Simulation summary

According to r2SCAN+SOC, Pb3RuY3Ge2 (#189) has a volume per atom of 23.7 Å^3/atom.
According to DFT-PBEsol, CuNi2Pd4Co (#99) has a volume per atom of 12.7 Å^3/atom.